First-principles data

Calculations on Ag3NbSe2S2 [No. 35] with r2SCAN+rVV10 with HSE06 band edges yield a p-type pinning energy E_pin(p) − E_VBM of -0.05 eV and an n-type doping limit below the CBM of 0.93 eV.